Computed values

- heavily chlorine-doped InAs (F-43m, 1.1×10²¹ dopant atoms/cm³ on 6.25% of the arsenic sites), periodic array of neutral dopants, at the undoped r2SCAN+rVV10 lattice, site symmetry mm2, no spin-orbit coupling: r2SCAN meta-GGA (remark: not checked against measurements; the host is distorted throughout the cell; the conduction band edge is ill-defined) ΔE of the fourth-lowest split CBM level relative to the undoped CBM 0.524 eV, spectral weight of the fourth-lowest level into which the conduction band edge splits 49 %